First-principles data

- PtS4Sn (space group #10), 2D sheet, 4 layers: PBE+D3(BJ) mean nearest-neighbor separation 2.427 angstrom, vertical distance between the top and bottom atoms 18.70 angstrom, mean interlayer distance 5.297 angstrom
- N3NbTaV (space group #174): GGA-PBEsol (remark: doubtful) density of states N(E) averaged over approximately EF ± 0.4 eV 0.205 states/eV per atom
- cesium peroxide(010) surface (space group #71), 9.5 Å film: GGA-PBEsol E_vac − E_VBM 2.37 eV
- Bi4GeSnTe8 (space group #8): r²SCAN (remark: doubtful: the gap is so narrow that the bands may be inverted) hole effective mass (harmonic mean over directions) 0.444 m_e
- AgAl6 (space group #12), neutral Al-on-Ag antisite defect (Al_Ag), 28-atom cell: GGA-PBEsol density of states N(E) averaged over approximately EF ± 0.4 eV 0.360 states/eV per atom
- orthorhombic tridymite (silica) (space group #20), (110) surface plane, 4.4 Å film: r²SCAN E_vac − E_VBM 8.76 eV; vs expt.: SiO2 (amorphous): ionisation energy 9.4 eV
- Heusler TiRu2Al (space group Fm-3m), (110) surface, 4.3 Å film: GGA-PBEsol mean nearest-neighbor separation 2.471 angstrom, separation of the film's two opposite outermost atomic planes 2.248 angstrom, shortest interatomic distance 2.436 angstrom
- As2Ga3P(010) surface (space group #44), 5.9 Å film: PET-OMat-S (machine-learned potential) surface energy γ 0.60 J m⁻²